Computed values

Compound & Space group & Theory & Critical temperature T$_c$ (Coulomb pseudopotential μ* = 0.10, 4f moments excluded) [K] & Critical temperature T$_c$ (Coulomb pseudopotential μ* = 0.16, 4f moments excluded) [K] \\
\hline
intermetallic HoAuAl & Pnma, orthorhombic & r²SCAN & 1.4 & 0.44 \\
NdRh₂P₂ & #129 & r²SCAN & 3.6 & 1.3 \\
Ho2NiSn6 & Cmmm & r²SCAN & 0.00 & 0.00 \\
intermetallic TbPtIn & P$\bar{6}$2m, hexagonal & r²SCAN & 4.4 & 2.4 \\
C15 HoIr$_2$ & - & r²SCAN & 0.24 & 0.00 \\
intermetallic Er$_3$Ni$_6$Al$_2$ & Im$\bar{3}$m, cubic & r²SCAN & 0.17 & 0.00 \\
holmium nickel arsenide Ho$_2$NiAs$_2$ & P6$_3$/mmc, hexagonal & r²SCAN & 0.00 & 0.00 \\
intermetallic ErGa$_6$ & P4/nbm, tetragonal & r²SCAN & 1.7 & 0.69 \\